Simulation summary

## SrHfO3 (Cmcm), Na substituting for Sr (4-fold site), 25% Na
DFT-PBEsol results
net spin magnetization integrated over the cell: 0.986 μ_B
maximum atom-resolved spin moment: 0.118 μ_B